Computed values

According to DFT (r2SCAN), Ca1 O3 Pd1 (P6_322, No. 182) has a lowest q = 0 optical phonon frequency ν_opt (minus sign if imaginary) of 105.4 cm^-1, an average lattice thermal conductivity at 300 K of 24.02 W/m-K, a κ_L perpendicular to c at 300 K of 6.862 W/m-K, a lattice contribution to the c-axis thermal conductivity at 300 K of 58.35 W/m-K and a κ_l,avg (300 K, no isotope scattering) of 24.71 W/m-K.
According to DFT (PBEsol), Te (P3_121, No. 152) (+0.5% axial strain in the [0001] direction) (remark: doubtful: it relaxed to a cell whose proportions differ from the given one's by over 8%) has a lowest q = 0 optical phonon frequency ν_opt (minus sign if imaginary) of 81.04 cm^-1.
At the vdW-DF2 level, VSi2 (Fddd) shows a lowest q = 0 optical phonon frequency ν_opt (minus sign if imaginary) of 187.8 cm^-1.
According to DFT (PBEsol), O6 Sc2 Sn1 Zn1 (R3, No. 146) (+2% axial strain in the [0001] direction) has a lowest q = 0 optical phonon frequency ν_opt (minus sign if imaginary) of 99.35 cm^-1, a mean clamped-ion dielectric constant of 4.753, a n_∞ (orientational average) of 2.180 and a refractive index difference n_e − n_o of -0.035.
At the r2SCAN+rVV10 level, I6 Sn2 V1 (C2/m, No. 12) shows a lowest q = 0 optical phonon frequency ν_opt (minus sign if imaginary) of 17.42 cm^-1.
At the DFT (PBEsol) level, As1 Br5 Rb2 (I4mm, No. 107) shows a lowest q = 0 optical phonon frequency ν_opt (minus sign if imaginary) of 17.90 cm^-1, a mean clamped-ion dielectric constant of 3.603, a n_∞ (orientational average) of 1.898 and a refractive index difference n_e − n_o of -0.211.
According to rVV10, Pt2 S8 Se2 Sn3 (P3m1, No. 156) (-0.5% axial strain in the [11-20] direction) has a lowest q = 0 optical phonon frequency ν_opt (minus sign if imaginary) of 15.18 cm^-1.
According to DFT (PBEsol), Cd1 Ga2 O4 (P-42m, No. 111) (+2.4% biaxial strain in (001), no Poisson relaxation) has a lowest q = 0 optical phonon frequency ν_opt (minus sign if imaginary) of 89.69 cm^-1, a mean clamped-ion dielectric constant of 4.077 and a n_∞ (orientational average) of 2.019.